Simulation summary

orthorhombic GaSc in Cmcm, orthorhombic by r²SCAN+rVV10 -> shear elastic modulus 52 GPa, elastic modulus (E) 130 GPa
Cu2ZrTe3 in C2/m by PBEsol -> shear elastic modulus 25 GPa, elastic modulus (E) 64 GPa
cubic PtV7 in Im-3m, cubic by r2SCAN -> shear elastic modulus 57 GPa, elastic modulus (E) 156 GPa
hexagonal Zn5Eu in P6/mmm, hexagonal by r²SCAN+rVV10 -> shear elastic modulus 44 GPa, elastic modulus (E) 111 GPa
CaMg8Zn15S24 in P1 by r2SCAN -> shear elastic modulus 26 GPa, elastic modulus (E) 69 GPa
Mo3S3I in R-3 by r²SCAN+rVV10 -> shear elastic modulus 27 GPa, elastic modulus (E) 70 GPa
orthorhombic SnAu2Ag3 in Fddd, orthorhombic by r2SCAN -> shear elastic modulus 22 GPa, elastic modulus (E) 61 GPa
rhombohedral Ni9Y2Gd in R-3m, rhombohedral by r2SCAN -> shear elastic modulus 60 GPa, elastic modulus (E) 158 GPa
hexagonal SnMn in P6/mmm, hexagonal by r2SCAN -> shear elastic modulus 48 GPa, elastic modulus (E) 115 GPa
monoclinic MnCaB2O5 in P2_1/c, monoclinic by r²SCAN+U -> shear elastic modulus 45 GPa, elastic modulus (E) 118 GPa
monoclinic NbCuO3 in C2, monoclinic by r2SCAN -> shear elastic modulus 25 GPa, elastic modulus (E) 69 GPa
triclinic CoW7P16O56 in P-1, triclinic by r²SCAN+U -> shear elastic modulus 45 GPa, elastic modulus (E) 108 GPa
V5Mo4Al in C2/m by r²SCAN+rVV10 -> shear elastic modulus 68 GPa, elastic modulus (E) 184 GPa
moissanite-6H (SiC) by r2SCAN -> shear elastic modulus 203 GPa, elastic modulus (E) 469 GPa [experiment: shear modulus = 183 GPa (α (mainly 6H), ceramic, pressureless sintered with B, residual graphite, density 3.163 g/cm3, ultrasonic wave speeds), Young's modulus = 450 GPa (α (6H))]
InTi2N MAX phase by r²SCAN+rVV10 -> shear elastic modulus 101 GPa, elastic modulus (E) 250 GPa
cubic V7Ge in Im-3m, cubic by r2SCAN -> shear elastic modulus 72 GPa, elastic modulus (E) 192 GPa
orthorhombic Zn3La4O9 in Pnma, orthorhombic by r2SCAN -> shear elastic modulus 50 GPa, elastic modulus (E) 130 GPa
La2SnAs in R-3m by r2SCAN -> shear elastic modulus 25 GPa, elastic modulus (E) 65 GPa
monoclinic Zr3Sc2N4 in C2/m, monoclinic by r2SCAN -> shear elastic modulus 127 GPa, elastic modulus (E) 312 GPa
Cu2BeSiTe4 in I-42m by r2SCAN -> shear elastic modulus 31 GPa, elastic modulus (E) 80 GPa
orthorhombic AlTi6C4 in Pmma, orthorhombic by r2SCAN -> shear elastic modulus 137 GPa, elastic modulus (E) 328 GPa
hexagonal Co4LaB in P6/mmm, hexagonal by r2SCAN -> shear elastic modulus 61 GPa, elastic modulus (E) 160 GPa
triclinic ZrBe8Cd15O24 in P1, triclinic by r2SCAN -> shear elastic modulus 41 GPa, elastic modulus (E) 111 GPa
CaB2C6 in Amm2 by r2SCAN -> shear elastic modulus 85 GPa, elastic modulus (E) 212 GPa